Simulation summary

- Ni₂Li₇ (space group #162), on the lattice of Li7Au2: BEEF-vdW density of states within about 0.2 eV of the Fermi level 0.635 states/eV per atom
- Ta₃P₄ (space group #71): r2SCAN density of states within about 0.2 eV of the Fermi level 0.390 states/eV per atom
- Mo2Al3 (space group I4/mmm), -1.2% biaxial strain in the (001) plane: PBEsol density of states within about 0.2 eV of the Fermi level 0.571 states/eV per atom, energy relative to the unstrained cell 3.448 meV/atom, mean in-plane stress, positive in tension -2.676 GPa
- Pd₄Co₃Fe₂ (space group #12): HSE06 density of states within about 0.2 eV of the Fermi level 0.329 states/eV per atom, spin polarisation near the Fermi level -40.42 %, largest spin moment on one atom 3.516 μB
- Ag₂W₂NbTa₃ (space group #25), at 3 GPa: AM05 density of states within about 0.2 eV of the Fermi level 0.829 states/eV per atom
- SrCuSb2 (space group P4/nmm), on the lattice of CaCuSb2: LDA density of states within about 0.2 eV of the Fermi level 0.438 states/eV per atom
- InZr₂N (space group #194): PBEsol density of states within about 0.2 eV of the Fermi level 0.398 states/eV per atom
- Rh₃W (space group #194): LDA density of states within about 0.2 eV of the Fermi level 0.753 states/eV per atom
- NbTiSb (space group #129): MS0 density of states within about 0.2 eV of the Fermi level 0.536 states/eV per atom, energy relative to the I4mm structure 18.00 meV/atom
- GaIn₃BSb₅ (space group #160), -1% uniaxial strain along [0001]: r2SCAN density of states within about 0.2 eV of the Fermi level 0.070 states/eV per atom, energy relative to the unstrained cell 0.947 meV/atom, uniaxial stress, positive in tension -0.966 GPa
- GaPtMo (space group #65), on the lattice of MoPtAl: PBEsol density of states within about 0.2 eV of the Fermi level 0.547 states/eV per atom
- MoTa₃N₂ (space group #156), -3% biaxial strain in the (0001) plane: HISS+SOC density of states within about 0.2 eV of the Fermi level 0.416 states/eV per atom, energy relative to the unstrained cell 16.23 meV/atom, mean in-plane stress, positive in tension -8.627 GPa
- MoWNbS₆ (space group #156): r2SCAN density of states within about 0.2 eV of the Fermi level 0.290 states/eV per atom
- ZrYBa₂O₆ (space group #12), at 20 GPa: OFR2 (remark: doubtful: the average over energy may be far from the value at the Fermi level itself, and can even change the other way) density of states within about 0.2 eV of the Fermi level 1.028 states/eV per atom
- SnGe (space group #38), -1.5% uniaxial strain along [100]: rSCAN density of states within about 0.2 eV of the Fermi level 0.375 states/eV per atom
- TiRh2Al5 (space group P2/m): r²SCAN+rVV10 density of states within about 0.2 eV of the Fermi level 0.462 states/eV per atom
- NiRh₃ (space group #166): PBEsol density of states within about 0.2 eV of the Fermi level 1.522 states/eV per atom, mean Fermi velocity 3.755 10⁵ m/s, spin polarisation near the Fermi level -13.34 %, largest spin moment on one atom 0.455 μB
- Ga₄AgNi (space group #123), -3% uniaxial strain along [001]: r2SCAN density of states within about 0.2 eV of the Fermi level 0.318 states/eV per atom, uniaxial stress, positive in tension -1.481 GPa
- Ni₆RhMn (space group #69): r2SCAN density of states within about 0.2 eV of the Fermi level 0.786 states/eV per atom, spin polarisation near the Fermi level -54.30 %, largest spin moment on one atom 3.646 μB
- Ta₂Te₃ (space group #12), -1.5% uniaxial strain along [010], other dimensions held: r²SCAN+D3(BJ) density of states within about 0.2 eV of the Fermi level 0.398 states/eV per atom, energy relative to the unstrained cell 2.599 meV/atom, uniaxial stress, positive in tension -1.738 GPa
- H-phase AlTi₂N, -0.8% uniaxial strain along [0001]: r2SCAN density of states within about 0.2 eV of the Fermi level 0.447 states/eV per atom, energy relative to the unstrained cell 0.713 meV/atom, uniaxial stress, positive in tension -2.181 GPa
- TiSe2 (space group R-3m), +0.8% biaxial strain in the (0001) plane: r²SCAN+D3(BJ) (remark: doubtful: the average over energy may be far from the value at the Fermi level itself, and can even change the other way) density of states within about 0.2 eV of the Fermi level 0.197 states/eV per atom
- CuNi₂Rh₃ (space group #156): PBEsol density of states within about 0.2 eV of the Fermi level 1.476 states/eV per atom, spin polarisation near the Fermi level -15.89 %, largest spin moment on one atom 0.680 μB
- AlNb₃ZrN₅ (space group #44), on the lattice of ZrNb3CrN5: TM density of states within about 0.2 eV of the Fermi level 0.451 states/eV per atom
- Bi₃Ga₃Au₄ (space group #156), +0.5% biaxial strain in the (0001) plane: HSE06 density of states within about 0.2 eV of the Fermi level 0.340 states/eV per atom, energy relative to the unstrained cell 0.431 meV/atom, mean in-plane stress, positive in tension 0.468 GPa
- NpOSe (space group #129), +0.8% uniaxial strain along [100]: TASK (remark: doubtful) density of states within about 0.2 eV of the Fermi level 0.884 states/eV per atom, spin polarisation near the Fermi level 98.89 %
- Cu₃ZrS₄ (space group #215): OFR2 density of states within about 0.2 eV of the Fermi level 1.021 states/eV per atom
- Sn₂AuMg (space group #63): LDA density of states within about 0.2 eV of the Fermi level 0.415 states/eV per atom
- NiCoAs (space group #216): rSCAN density of states within about 0.2 eV of the Fermi level 0.746 states/eV per atom, mean Fermi velocity 3.142 10⁵ m/s
- BaSrCrSnO6 (space group F-43m), +3% biaxial strain in the (001) plane, other dimensions held: r2SCAN density of states within about 0.2 eV of the Fermi level 0.433 states/eV per atom, spin polarisation near the Fermi level 99.97 %, largest spin moment on one atom 2.159 μB, energy relative to the unstrained cell 23.50 meV/atom, mean in-plane stress, positive in tension 9.682 GPa
- Ni₂Fe₂Co₃Mn (space group #115): r2SCAN (remark: not the ground state) density of states within about 0.2 eV of the Fermi level 0.706 states/eV per atom, spin polarisation near the Fermi level -58.64 %, largest spin moment on one atom 3.606 μB
- rock-salt CdTe (space group #225), -0.8% uniaxial strain along [001]: r2SCAN density of states within about 0.2 eV of the Fermi level 0.409 states/eV per atom, mean Fermi velocity 5.090 10⁵ m/s, energy relative to the unstrained cell 0.543 meV/atom, uniaxial stress, positive in tension -0.652 GPa